First-principles data

rev-vdW-DF2 predicts that Al(N(CH3)2)Br_ads → Al(N(CH3)2)_ads + Br_ads on Al3Ti(110) (Al termination) (remark: this method puts whole depositions too far uphill) has a reaction energy (each species adsorbed separately) of 0.84 eV.
HSE06-D3(BJ)//r²SCAN+rVV10 predicts that the reaction O-Ru(C5H5)* + N2H4 → O-Ru(NHNH2)* + CpH (co-reactant's ligand exchange; following O-H* + RuCp2 → O-Ru(C5H5)* + CpH; the grafted Ru is bonded to one O and one OH of the surface) on alpha-cristobalite SiO2 (101) surface, single silanol coverage 4.9 /nm² (1.63 nm² cell) (remark: not checked against measurements) has an adsorption energy before reaction (negative if bound) of -1.56 eV, a reaction energy (from the separated reactants to the separated products) of 2.45 eV, a reaction energy (from the separated reactants to the separated products, at the best site found) of 1.61 eV, a reaction energy (from the separated reactants to the adsorbed products, before desorption) of -0.06 eV and a desorption energy of the gaseous product of 2.51 eV.
RPBE on rescaled r²SCAN geometries predicts that a free-standing (10-10) nanofilm (thickness 0.71 nm) of osmium (Os) in #194 (6 atomic layers, both faces Os-terminated and cut 0.79 Å above the next layer, 300 K, current along [1-210]) (remark: not checked against measurements; functionals differ widely on its moments) has a ballistic conductance per width (Fermi level shifted by -0.2 eV) of 14.8 G₀/nm, a ballistic conductance per width (Fermi level shifted by -0.1 eV) of 16.1 G₀/nm, a ballistic conductance per width (Fermi level shifted by +0.1 eV) of 13.8 G₀/nm and a ballistic conductance per width (Fermi level shifted by +0.2 eV) of 13.3 G₀/nm.
r²SCAN ΔSCF on r²SCAN+rVV10 geometries gives a Cl atom (bonded to W) of intact adsorbed WCl5 on pristine RuAl (110) facet (coverage 1.00 per nm²) (remark: its lab check passed, but had no case like this; at best metastable, as a reacted form is lower; a charge-transfer final state, so the main line may lie higher; may include a change of magnetic state) a core-level Cl 2p3/2 binding energy (from the Fermi level, calibrated to one measured line) of 197.38 eV.